Simulation summary

DFT (r2SCAN) run on Ti5Ir in Cmmm finished: formation enthalpy = -0.4 eV/atom
BEEF-vdW run on Ti4LiAg in No. 123 finished: formation enthalpy = 0.1 eV/atom
TM run on Ca3AsFBr2 in No. 123 finished: formation enthalpy = -2.1 eV/atom
PBEsol+SOC run on Fr4SeS5 in Cm (remark: doubtful: it includes the strain energy of another functional's geometry) finished: formation enthalpy = -0.8 eV/atom
hybrid DFT (HSE06) run on Y2CuIn in No. 225 finished: formation enthalpy = -0.4 eV/atom
PET-OMat-S (machine-learned potential) run on Ga4AlSb4As in No. 44 finished: formation enthalpy = -0.2 eV/atom
rVV10 run on SnSTe in P21/c finished: formation enthalpy = -0.2 eV/atom
r²SCAN-L run on HfVGa in No. 129 (remark: doubtful: it includes the strain energy of another functional's geometry) finished: formation enthalpy = -0.4 eV/atom
SevenNet-0 (machine-learned potential) run on SnBiF5 in No. 15 finished: formation enthalpy = -2.3 eV/atom
hybrid DFT (HSE06) run on Ra3SrO4 in Cmmm finished: formation enthalpy = -2.4 eV/atom
MACE-MPA-0 (machine-learned potential) run on Co2Al2SnSi in No. 74 finished: formation enthalpy = -0.3 eV/atom
DFT (r2SCAN) run on MgScCu2 in No. 194 finished: formation enthalpy = -0.2 eV/atom
hybrid DFT (HSE06) run on CuAu2Zn in No. 99 (remark: doubtful: it includes the strain energy of another functional's geometry) finished: formation enthalpy = -0.1 eV/atom
SevenNet-0 (machine-learned potential) run on FeCo2NiN in No. 123 finished: formation enthalpy = 0.0 eV/atom
hybrid DFT (HSE06) run on Ba2ZrTaO6 in No. 225 finished: formation enthalpy = -3.2 eV/atom
PET-OMAD-S (machine-learned potential) run on Cs3Bi3Se5S in No. 8 finished: formation enthalpy = -0.8 eV/atom
DFT (r2SCAN) run on HfTiCSb in No. 187 finished: formation enthalpy = -0.8 eV/atom
DFT (r2SCAN) run on IrPdNi2Ge2 in No. 99 finished: formation enthalpy = -0.3 eV/atom
hybrid DFT (HSE06) run on SrCaAg2Cu2Si4 in C222 finished: formation enthalpy = -0.3 eV/atom
PET-OMAD-S (machine-learned potential) run on RhAl6Ge2 in No. 189 finished: formation enthalpy = -0.3 eV/atom
optB88-vdW run on TaW2MoP4 in No. 25 finished: formation enthalpy = -0.6 eV/atom
DFT (r2SCAN) run on Sr3SeTe2 in P-3m1 finished: formation enthalpy = -2.1 eV/atom
SCAN run on PbCd3S2Te2 in No. 156 (remark: doubtful: it includes the strain energy of another functional's geometry) finished: formation enthalpy = -0.5 eV/atom
DFT (r2SCAN) run on KCN in Pmmn finished: formation enthalpy = -0.4 eV/atom [measured: KCN (Fm-3m): formation enthalpy = -113 kJ/mol (298 K)]